DFT results

Calculations on RbAlF4 (Pmmn) with r2SCAN yield a mean Bader charge (Rb) of 0.92 e, a mean Bader charge (Al) of 2.65 e and a mean Bader charge (F) of -0.89 e.